Calculated properties

- gaseous Al(SH), name: (sulfanyl)aluminium: G0W0@ωB97X-D3(BJ)//ωB97X-D3(BJ) binding energy of occupied level 1, counted from the highest, with levels of like energy grouped 8.7 eV
- monoclinic HfO<sub>2</sub> (space group P2<sub>1</sub>/c), tellurium dopant on an oxygen site (TeO), charge -1, spin 1/2, on the O site with 3 Hf at a mean 2.08 Å, about C1 symmetry, nucleus: Hf with 6 O at 2.10 to 2.24 Å and 1 Te at 2.58 Å, with the most spin: hybrid DFT (HSE06) (remark: hardly checked against measurements for such a metal; the orbital term is left out, and may be large; the isotropic part lacks core polarization) ¹⁷⁷Hf HFC principal value A<sub>ii</sub> (lowest in magnitude) -13.8 MHz, intermediate-magnitude principal value of the ¹⁷⁷Hf hyperfine tensor -24.0 MHz, ¹⁷⁷Hf principal hyperfine coupling constant (largest in magnitude) -41.5 MHz
- clean Al(111), band of the Al-Cl stretch of Cl bonded to Al and Mo (3 modes per cell) at the reacting site after the step MoOCl4 → MoOCl3* + Cl*, in-plane cell area of 1.1 nm²: rev-vdW-DF2 (remark: the product may have lower forms) average length of the stretching bonds 2.342 angstrom
- amorphous phase of HfSiO<sub>4</sub>, reaction Hf-O + CH3OH → Hf-OCH3 + H-O of one molecule with one Hf-O bond, for one 2.19 Å bond chosen as representative, with 7 O around the Hf under attack and 1 Si plus 2 Hf around the leaving O, at 87° and 136° to the bond: r2SCAN+rVV10 (remark: a learned potential made the glass; other bonds change too; the attacked bond doesn't fully break) ΔE<sub>ZPE</sub> at the TS (vs. free gas + empty glass) -0.01 eV, ΔZPE of reaction (vs. free molecule + bare glass) 0.09 eV